DFT results

* GaAs in F-43m, substitutional Si on the As site at a perfect screw dislocation, Burgers vector 1/2⟨110⟩, line along ⟨110⟩, core structure: glide set, reconstructed with a double period, one defect per 16.0 Å of line: r2SCAN (remark: this method missed its lab check in Si) binding energy to the dislocation (positive if they attract, Fermi level 0.14 eV above the valence band) 0.63 eV, binding energy to the dislocation (positive if they attract, Fermi level 0.79 eV above the valence band) 0.50 eV
* alpha-quartz SiO2, Ge_Si-Ga_Si, charge 0, spin 1/2, about C1 symmetry, nucleus: Si with 4 O at 1.60 to 1.62 Å, 3.62 Å from the atom with the most spin: HSE06 (remark: HSE06, which gave the structure, may spread the hole too far; the isotropic part lacks core polarization) isotropic ²⁹Si hyperfine coupling a 1.32 MHz, axial ²⁹Si hyperfine coupling b (A∥ = a + 2b) -0.31 MHz